derived from r²SCAN and from diffusion Monte Carlo on cohesion (with LDA's fixed nodes) run on yttrium orthoborate (YBO3) (No. 62) finished: DMC cohesive energy density = 0.600 eV/Å³
derived from r²SCAN and from diffusion Monte Carlo on cohesion (with LDA's fixed nodes) run on magnesium metaborate (MgB2O4) (No. 14) finished: DMC cohesive energy density = 0.794 eV/Å³
derived from r²SCAN and from diffusion Monte Carlo on cohesion (with LDA's fixed nodes) run on Mg3ZrB6O14 (Cm) finished: DMC cohesive energy density = 0.792 eV/Å³
derived from r²SCAN and from diffusion Monte Carlo on cohesion (with LDA's fixed nodes) run on sodium lithium tetraborate (NaLiB4O7) (No. 43) finished: DMC cohesive energy density = 0.673 eV/Å³
derived from r²SCAN and from diffusion Monte Carlo on cohesion (with LDA's fixed nodes) run on O5 Y2 Zr1 (No. 62) finished: DMC cohesive energy density = 0.635 eV/Å³
derived from r²SCAN and from diffusion Monte Carlo on cohesion (with LDA's fixed nodes) run on calcite-type aluminium orthoborate finished: DMC cohesive energy density = 0.835 eV/Å³